First-principles data

compound & symmetry & system & method & net spin moment [Bohr magnetons per atom] \\
\hline
NiCdO4 & Amm2 & - & vdW-DF-C09 & 0.04 \\
Li3Co3VO8 & C2/m, no. 12 & - & PBE+U & 0.07 \\
MnZn & Pm-3m, no. 221 & - & PBE & 1.47 \\
Li2Ni3SbO8 & R-3m & - & PBEsol & 0.21 \\
Sr3VMnO8 & R3m, no. 160 & - & TPSS & 0.15 \\
V2WMoTe8 & P3m1, no. 156 & +1% biaxial strain in the (0001) plane & rev-vdW-DF2 & 0.14 \\
Ge2TiSbTe5 & P3m1, no. 156 & -1% uniaxial strain along [11-20] & rev-vdW-DF2 & 0.11 \\
Ba3NiP2O & P4/mmm & - & LDA & 0.00 \\